Computed values

Q: What does DFT (r2SCAN) give for UPtIn (space group P-62m, hexagonal)?
A: The density of electronic states g(E) within roughly 0.2 eV on either side of the Fermi level is 1.141 states/eV per atom, the near-E_F spin polarization is 62.05 % and the highest spin moment of any atom is 2.374 μB.

Task: estimate the hybrid DFT (HSE06) result for the MnFe2Ni3(0 1 0) surface (space group Amm2, orthorhombic) (3.4 Å thick film).
Answer: density of electronic states g(E) within roughly 0.2 eV on either side of the Fermi level 0.243 states/eV per atom, near-E_F spin polarization 21.70 % and highest spin moment of any atom 4.283 μB

Q: What does r²SCAN+D3(BJ)-ATM give for the (001) surface of Ti5VGa6 (space group Immm) (11.7 Å film)?
A: The density of electronic states g(E) within roughly 0.2 eV on either side of the Fermi level is 0.679 states/eV per atom.

Q: What does optB88-vdW give for the VMoC(11-20) surface (space group P3m1, trigonal) (4.4 Å thick film)?
A: The density of electronic states g(E) within roughly 0.2 eV on either side of the Fermi level is 1.052 states/eV per atom.

Q: What does DFT (r2SCAN) give for the CoPdNi2(11-20) surface (space group R3m, rhombohedral) (6.4 Å thick film)?
A: The density of electronic states g(E) within roughly 0.2 eV on either side of the Fermi level is 0.927 states/eV per atom, the near-E_F spin polarization is -66.06 % and the highest spin moment of any atom is 2.212 μB.

Q: What does DFT (LDA) give for Ca2BiSb (space group R3m, rhombohedral)?
A: The density of electronic states g(E) within roughly 0.2 eV on either side of the Fermi level is 0.191 states/eV per atom and the mean carrier speed at the Fermi energy is 2.831 10⁵ m/s.

Q: What does DFT-PBEsol give for La3As2S (space group Immm, orthorhombic)?
A: The density of electronic states g(E) within roughly 0.2 eV on either side of the Fermi level is 0.306 states/eV per atom, the Voigt–Reuss–Hill shear modulus is 43.81 GPa, the Young's modulus (Voigt–Reuss–Hill average) is 110.5 GPa, the polycrystalline Poisson's ratio ν (Hill average) is 0.261, the longitudinal wave velocity of the polycrystalline aggregate is 4.713 km/s and the polycrystalline shear wave velocity is 2.682 km/s.

Task: estimate the DFT-PBEsol result for a slab model of the (010) surface of V3WRu2 (around 13 Å thick, {110} surface in the parent cubic setting, substitutional Mn on the outermost Ru sites).
Answer: density of electronic states g(E) within roughly 0.2 eV on either side of the Fermi level 0.819 states/eV per atom

Task: estimate the DFT (LDA) result for the ordered Ba0.5Ca0.5Au(1 1 0) surface (space group Fm-3m, cubic) (8.0 Å thick film) (remark: doubtful).
Answer: density of electronic states g(E) within roughly 0.2 eV on either side of the Fermi level 0.691 states/eV per atom

Q: What does hybrid DFT (HSE06) give for the Ti4Pd4Zn(0 0 1) surface (space group I4/mmm, tetragonal) (7.6 Å thick film)?
A: The density of electronic states g(E) within roughly 0.2 eV on either side of the Fermi level is 0.512 states/eV per atom.

Task: estimate the hybrid DFT (HSE06) result for a slab model of the (110) surface of TiNiCuAl (around 8 angstroms thick, outermost aluminum swapped out for iridium).
Answer: density of electronic states g(E) within roughly 0.2 eV on either side of the Fermi level 0.528 states/eV per atom

Q: What does DFT-PBEsol give for the ordered LaIn0.5Ga0.5(1 1 0) surface (space group P4/mmm, tetragonal) (8.0 Å thick film)?
A: The density of electronic states g(E) within roughly 0.2 eV on either side of the Fermi level is 1.050 states/eV per atom.

Q: What does DFT (LDA) give for a (0001) film of MoRu2 (about 13 Å thick)?
A: The density of electronic states g(E) within roughly 0.2 eV on either side of the Fermi level is 0.992 states/eV per atom.

Q: What does hybrid DFT (HSE06) give for MgLaCuGa2 (space group I-4m2, tetragonal)?
A: The density of electronic states g(E) within roughly 0.2 eV on either side of the Fermi level is 0.361 states/eV per atom.

Q: What does mBEEF give for Ti2Pd3Ag (space group P4/mmm, tetragonal)?
A: The density of electronic states g(E) within roughly 0.2 eV on either side of the Fermi level is 0.990 states/eV per atom.

Q: What does r²SCAN+D3(BJ)-ATM give for the ordered SrMg0.5Zn0.5(1 1 0) surface (space group Fm-3m, cubic) (8.4 Å thick film) (remark: doubtful)?
A: The density of electronic states g(E) within roughly 0.2 eV on either side of the Fermi level is 1.038 states/eV per atom.

Q: What does DFT (r2SCAN) give for the HfTa5Mo6(0 0 1) surface (space group Immm, orthorhombic) (20.4 Å thick film)?
A: The density of electronic states g(E) within roughly 0.2 eV on either side of the Fermi level is 0.846 states/eV per atom.

Task: estimate the DFT-PBEsol result for the Cu5Zn2Al(1 0 0) surface (space group I4/mmm, tetragonal) (3.7 Å thick film) (remark: doubtful).
Answer: density of electronic states g(E) within roughly 0.2 eV on either side of the Fermi level 0.349 states/eV per atom

Task: estimate the DFT-PBEsol result for the Ca5LaN4(1 0 0) surface (space group C2/m, monoclinic) (22.7 Å thick film).
Answer: density of electronic states g(E) within roughly 0.2 eV on either side of the Fermi level 0.309 states/eV per atom

Q: What does rev-vdW-DF2 give for the LaIrIn2(0 0 1) surface (space group Cmcm, orthorhombic) (4.1 Å thick film)?
A: The density of electronic states g(E) within roughly 0.2 eV on either side of the Fermi level is 1.278 states/eV per atom.

Q: What does WC give for the SrLaO4(0 1 0) surface (space group Cm, monoclinic) (10.1 Å thick film)?
A: The density of electronic states g(E) within roughly 0.2 eV on either side of the Fermi level is 1.149 states/eV per atom.

Task: estimate the MS0 result for a slab model of the (0001) surface of Fe (film thickness ~8 Å).
Answer: density of electronic states g(E) within roughly 0.2 eV on either side of the Fermi level 1.243 states/eV per atom, near-E_F spin polarization -21.86 % and highest spin moment of any atom 2.527 μB

Task: estimate the DFT-PBEsol result for the TaV2N(0 1 0) surface (space group C2/m, monoclinic) (8.7 Å thick film).
Answer: density of electronic states g(E) within roughly 0.2 eV on either side of the Fermi level 0.822 states/eV per atom

Task: estimate the HISS result for a (101) film of Pd2AgCu3 (about 8 Å thick ({310} on the underlying cubic axes)).
Answer: density of electronic states g(E) within roughly 0.2 eV on either side of the Fermi level 0.187 states/eV per atom

Task: estimate the DFT (r2SCAN) result for the YZn2Ga(10-10) surface (space group P63/mmc, hexagonal) (3.7 Å thick film).
Answer: density of electronic states g(E) within roughly 0.2 eV on either side of the Fermi level 0.842 states/eV per atom

Task: estimate the DFT-PBEsol result for the Au3Cu3Ga(10-10) surface (space group P63/m, hexagonal) (12.5 Å thick film).
Answer: density of electronic states g(E) within roughly 0.2 eV on either side of the Fermi level 0.318 states/eV per atom

Q: What does BEEF-vdW give for Hf3SSe2Te3 (space group R3)?
A: The density of electronic states g(E) within roughly 0.2 eV on either side of the Fermi level is 0.155 states/eV per atom.

Task: estimate the hybrid DFT (HSE06) result for the Mg3Y3Pd2Au(10-10) surface (space group P-62m, hexagonal) (12.9 Å thick film).
Answer: density of electronic states g(E) within roughly 0.2 eV on either side of the Fermi level 0.723 states/eV per atom

Task: estimate the DFT-PBEsol result for the TiRhP(10-10) surface (space group P-62m, hexagonal) (16.2 Å thick film).
Answer: density of electronic states g(E) within roughly 0.2 eV on either side of the Fermi level 0.861 states/eV per atom

Q: What does HSE12s give for the LaScZn2(1 1 0) surface (space group P4/mmm, tetragonal) (7.3 Å thick film)?
A: The density of electronic states g(E) within roughly 0.2 eV on either side of the Fermi level is 0.779 states/eV per atom.

Q: What does DFT (LDA) give for the (10-10) surface of Y3PtIn5 (space group P-62m) (19.2 Å film)?
A: The density of electronic states g(E) within roughly 0.2 eV on either side of the Fermi level is 0.481 states/eV per atom.

Task: estimate the DFT-PBEsol result for a (001) film of La5RuTe4 (about 10 Å thick (on the ordered crystal's own axes), with Fe for the outermost Ru).
Answer: density of electronic states g(E) within roughly 0.2 eV on either side of the Fermi level 0.797 states/eV per atom